First-principles data

When an O atom (in AlClHO; bonded to H and Al, and to Zn of the surface) of the adsorbed product of the step O-AlMeCl* + H2O → O-AlCl(OH)* + CH4 (earlier: AlMe2Cl monomer binds at O-H and loses Me as CH4) on a-InGaZnO4 with OH coverage of 6.9 nm⁻² (surface concentration Γ = 0.86 nm⁻²) is calculated with PBEsol ΔSCF on r²SCAN+rVV10 geometries (remark: its lab check passed, but had no case like this; one small patch, and a learned potential made the glass; the surface is metastable, as it has a lower form; the product may have lower forms), the oxygen 1s ionisation energy referred to the adsorbate-free surface's vacuum level after calibration against a single measured line is 537.15 eV and the O 1s binding energy shift relative to the substrate peak is 2.51 eV.